{"formula": "KN3Zr2", "sg": "P-3m1, trigonal", "case": "partner: Cu(001)", "xc": "r²SCAN+rVV10", "work of adhesion to Cu(001) by r2SCAN+rVV10 [J/m²]": 0.74, "wetting ratio with Cu(001) by r2SCAN+rVV10": 0.18, "energy of the interface with Cu(001) by r2SCAN+rVV10 [J/m²]": 2.30}
{"formula": "B3ScTa", "sg": "Cmcm, orthorhombic", "xc": "r²SCAN+rVV10", "work of adhesion to Cu(001) by r2SCAN+rVV10 [J/m²]": 3.88, "energy of the interface with Cu(001) by r2SCAN+rVV10 [J/m²]": 2.18, "wetting ratio with Cu(001) by r2SCAN+rVV10": 0.95}
{"formula": "B10C6Sc5Ti6", "sg": "P-3m1, trigonal", "case": "partner: Cu(001)", "xc": "r²SCAN+rVV10", "work of adhesion to Cu(001) by r2SCAN+rVV10 [J/m²]": 4.70}
{"formula": "FN3Ta2", "sg": "C2/m, monoclinic", "case": "partner: Cu(001)", "xc": "r²SCAN+rVV10", "work of adhesion to Cu(001) by r2SCAN+rVV10 [J/m²]": 0.36, "wetting ratio with Cu(001) by r2SCAN+rVV10": 0.09, "energy of the interface with Cu(001) by r2SCAN+rVV10 [J/m²]": 2.21}
{"formula": "CaErIr2", "sg": "P4/mmm, tetragonal", "case": "partner: Cu(001)", "xc": "r²SCAN+rVV10", "work of adhesion to Cu(001) by r2SCAN+rVV10 [J/m²]": 4.42}
{"formula": "ErPt2", "sg": "Fd-3m, cubic", "xc": "r²SCAN+rVV10", "work of adhesion to Cu(001) by r2SCAN+rVV10 [J/m²]": 3.52}
{"formula": "GaIr6Ta", "sg": "Fm-3m, cubic", "case": "partner: Cu(001)", "xc": "r²SCAN+rVV10", "work of adhesion to Cu(001) by r2SCAN+rVV10 [J/m²]": 3.58}
{"formula": "Ge2Ni9Ti", "sg": "Cmmm, orthorhombic", "case": "partner: Cu(001)", "xc": "r²SCAN+rVV10", "work of adhesion to Cu(001) by r2SCAN+rVV10 [J/m²]": 3.47, "wetting ratio with Cu(001) by r2SCAN+rVV10": 0.85, "energy of the interface with Cu(001) by r2SCAN+rVV10 [J/m²]": 0.92}
{"formula": "DyIr3Si2", "sg": "Imma, orthorhombic", "case": "partner: Cu(001), face: (1 0 0)", "xc": "r²SCAN+rVV10", "work of adhesion to Cu(001) by r2SCAN+rVV10 [J/m²]": 3.62, "wetting ratio with Cu(001) by r2SCAN+rVV10": 0.89}